First-principles data

## lanthanum cobalt telluride La4CoTe2 in I4/mmm, (100) slab, slab thickness = 12.1 Å
WC results
work function: 2.03 eV

## Pt2Cu, (0001) film, about 13 Å thick, with Ni for the outermost Pt
PBEsol+SOC results
work function: 5.01 eV

## SrScIn, (100) film, about 7 Å thick (on the ordered crystal's own axes), with Mg for the outermost In
HSEsol results
work function: 2.93 eV

## Ru in R-3m, (0001) slab, slab thickness = 4.3 Å
HISS results
work function: 5.26 eV
experiment: Ru (P63/mmc): work function 5.52 eV (single crystal, (0001) face, photoemission)